Crystal  Case  Theory  Remark  Reaction energy (from the separated reactants to the adsorbed products) [eV]
clean TiN (100) facet  reaction nPrCOOH → C4H7O2* + H* (by O-H scission, with the H going to the surface's N; nPrCOOH = butanoic acid), 1.16 nm² of surface per supercell  optB88-vdW//r²SCAN+rVV10  not checked against measurements  -1.78